First-principles data

NaInPaCl6 (space group P-31c) by r²SCAN+rVV10 → occupation n_3p per Cl atom 5.4, chlorine 3p band centre (filled states only, valence band top at zero) -4.12 eV
CuF6KRh (space group #74) by r²SCAN+U → occupation n_2p per F atom 5.6, fluorine 2p band centre (filled states only, valence band top at zero) -4.46 eV
Co4Nb2P3 (space group #189) by r2SCAN meta-GGA → occupation n_4d per Nb atom 4.4, occupied Nb 4d band centre relative to E_F -3.30 eV, occupation n_3d per Co atom 7.9, occupied Co 3d band centre relative to E_F -2.37 eV, occupation n_3p per P atom 3.7, occupied P 3p band centre relative to E_F -5.71 eV
La4PtAg2In (space group R-3m) by r2SCAN meta-GGA → occupation n_5d per La atom 2.2, occupied La 5d band centre relative to E_F -2.03 eV, occupation n_4f per La atom 0.2, occupied La 4f band centre relative to E_F -1.70 eV, occupation n_5d per Pt atom 8.9, occupied Pt 5d band centre relative to E_F -3.50 eV
NiPdSi2Y (space group #119) by r2SCAN meta-GGA → occupation n_3p per Si atom 3.0, occupied Si 3p band centre relative to E_F -3.67 eV
CSc3Si (space group #63) by r2SCAN meta-GGA → occupation n_3d per Sc atom 1.8, occupied Sc 3d band centre relative to E_F -2.08 eV, occupation n_3p per Si atom 3.4, occupied Si 3p band centre relative to E_F -2.39 eV, occupation n_2p per C atom 3.5, occupied C 2p band centre relative to E_F -2.41 eV
La2PtCu (space group Pmc21) by r2SCAN meta-GGA → occupation n_3d per Cu atom 9.7, occupied Cu 3d band centre relative to E_F -3.15 eV
As4Hf2Ni3PdTi (space group #6) by r2SCAN meta-GGA → occupation n_5d per Hf atom 3.2, occupied Hf 5d band centre relative to E_F -3.41 eV, occupation n_3d per Ti atom 2.9, occupied Ti 3d band centre relative to E_F -2.41 eV, occupation n_3d per Ni atom 8.9, occupied Ni 3d band centre relative to E_F -2.32 eV
Br3P (space group #62) by r²SCAN+rVV10 → occupation n_3p per P atom 2.7, occupation n_4p per Br atom 5.2, bromine 4p band centre (filled states only, valence band top at zero) -2.06 eV
Al3CrPd12 (space group #123) by r2SCAN meta-GGA → occupation n_3d per Cr atom 4.8, occupied Cr 3d band centre relative to E_F -1.85 eV, occupation n_4d per Pd atom 9.3, occupied Pd 4d band centre relative to E_F -2.85 eV, occupation n_3p per Al atom 1.9, occupied Al 3p band centre relative to E_F -3.93 eV
NiAs-type CrSb (space group #194) by r2SCAN meta-GGA → occupation n_3d per Cr atom 5.0, occupied Cr 3d band centre relative to E_F -2.68 eV, occupation n_5s per Sb atom 1.6, occupied Sb 5s band centre relative to E_F -10.09 eV, occupation n_5p per Sb atom 3.7, occupied Sb 5p band centre relative to E_F -3.46 eV
C12H26N8O10Pt (space group P-1) by r²SCAN+rVV10 → occupation n_2p per N atom 3.4, nitrogen 2p band centre (filled states only, valence band top at zero) -5.59 eV, occupation n_1s per H atom 0.6, hydrogen 1s band centre (filled states only, valence band top at zero) -5.78 eV